DFT results

| Compound | Functional | Distance to the nearest Pt atom (at its lowest site) [Å] | Height above the clean surface's outermost atom (at its lowest site) [Å] | Bader charge (at its lowest site) [e] | Magnitude of its Hirshfeld spin moment (at its lowest site) [μB] | Energy in the hcp hollow less that in the fcc hollow [eV] |
|---|---|---|---|---|---|---|
| single Mo adatom on 3% biaxially tensile-strained Pt(111) | DFT (PBEsol) | 2.32 | 1.39 | 0.99 | 0.00 | 0.086 |